Ta3V3Si2Ge (P-6); r²SCAN; ρ 10.22 g/cm^3; average distance from each atom to its closest neighbor 2.516 Å; lattice parameter along the a axis 6.726 Å; lattice parameter c 3.419 Å; mean nearest-neighbour (NN) distance of germanium for a coordination number of 6 2.637 Å; mean nearest-neighbour (NN) distance of silicon for a coordination number of 6 2.498 Å
Mg2Zn2Al, thin (100)-oriented layer, around 13 Å in thickness, indices relative to the ordered structure's axes, outermost Mg exchanged for Ca; mBEEF; work function 2.91 eV
hexagonal Zr3Ti3Ge2P (#189), neutral B interstitial defect, 27 atoms/cell; r²SCAN+SOC; D(E) averaged from about 0.4 eV below to about 0.4 eV above EF 0.469 states/eV per atom
tetragonal LaCoNiP2(100) surface (#119), 3.8 Å thick; PBEsol; D(E) averaged from about 0.2 eV below to about 0.2 eV above EF 0.450 states/eV per atom; largest atomic spin magnetic moment 0.000 μB
Sb2Te5, neutral antisite Sb on the Te sublattice (4-fold site) in a sheet, 35 atoms/cell; SOGGA; valence band maximum below the vacuum level 4.92 eV
rhombohedral Ti2Ni2Zn3 (#166), Mn substituting for Ni, on 1 of 8 sublattice sites; HSE06; energy of substitution 2.91 eV
monoclinic Mn6N (#12), neutral H interstitial defect, 28 atoms/cell; r²SCAN; D(E) averaged from about 0.4 eV below to about 0.4 eV above EF 1.070 states/eV per atom
Pt4SSe4Te3 (P1), Sb substituting for Pt (next to 1 S, 1 Se and 4 Te), 1 in 8; rVV10; D(E) averaged from about 0.4 eV below to about 0.4 eV above EF 0.327 states/eV per atom
rhombohedral NiCu3Al(11-20) surface (#160), 9.1 Å thick; r²SCAN; magnetic moment per atom 0.09 Bohr magnetons per atom
trigonal MgCd3Zn2S6(10-10) surface (#157), 6.0 Å thick; EV93; conduction band minimum below the vacuum level 3.16 eV
cubic IrIn2 (#225); HSE06; V/N 21.3 Å³ per atom
triclinic BeAg2SiTe3Se (#1); HLE17; onset of the high-absorption region (α ≥ 10/μm) 2.184 eV; 589 nm reflectivity 30.44 %; n(589 nm) 3.439; extinction coefficient k at 589 nm 0.266; n(193 nm) 1.963; extinction coefficient k at 193 nm 1.910
orthorhombic CuPSe(001) surface (#62), 10.7 Å thick; r²SCAN+SOC (remark: doubtful: it includes the strain energy of another functional's geometry); surface energy σ 1.09 J/m²
tetragonal ZrPd14In (#123), neutral Pd vacancy defect (site 2 of 5), 32-atom supercell, elemental reference states; TM (remark: doubtful: it includes the strain energy of another functional's geometry); defect formation enthalpy ΔHf 1.61 eV
tetragonal LaRh4Sn6 (#121), In substituting for Sn (site 1 of 2), on 1 of 18 sublattice sites; PBEsol; D(E) averaged from about 0.4 eV below to about 0.4 eV above EF 0.426 states/eV per atom
orthorhombic ordered LaP0.8As0.2(001) surface (#71), 10.6 Å thick; PBEsol; D(E) averaged from about 0.2 eV below to about 0.2 eV above EF 0.364 states/eV per atom